r²SCAN+U run on triclinic Ca₃Cr₃(PO₄)₄ [P1̄, #2] finished: electron mass (at 5° from c) = 16 m_e
r²SCAN+U run on Ba2MnSi2O7 [P42/mnm] finished: electron mass (in the ab plane) = 0.47 m_e, electron mass (along c) = 0.60 m_e